When interstitial H in rutile TiO2 (P42/mnm) (charge 0, spin 1/2, about C1 symmetry, nucleus: Ti with 6 O at 1.88 to 2.02 Å, 2.83 Å from the atom with the most spin) is calculated with PBEsol on HSE06 geometries (remark: hardly checked against measurements for such a metal; much of the isotropic part may be the PAW potential's error; the orbital term is left out, and may be large), the isotropic ⁴⁷Ti hyperfine coupling a is 5.22 MHz. When Fe_Hf in baddeleyite-type HfO2 (defect charge -1, spin magnetic moment 5 μ_B) is calculated with DFT (r2SCAN), the on-site force constant of Fe (softest direction) is 10.3 eV/Å², the on-site force constant of Fe (intermediate direction) is 12.6 eV/Å² and the on-site force constant of Fe (stiffest direction) is 12.9 eV/Å².